Task: estimate the ωB97X-D3(BJ) result for gaseous SiOFBr (name: bromofluorooxosilicon).
Answer: zero-point vibrational energy 0.220 eV

Q: What does ωB97X-D3(BJ) give for gaseous CI2 (name: diiodomethylene)?
A: The zero-point vibrational energy is 0.082 eV.

Q: What does ωB97X-D3(BJ) give for gaseous Ag(CO) (name: carbonylsilver)?
A: The zero-point vibrational energy is 0.152 eV.

Q: What does ωB97X-D3(BJ) give for gaseous CoHF⁻ (triplet, anion of: fluorohydridocobalt)?
A: The zero-point vibrational energy is 0.185 eV.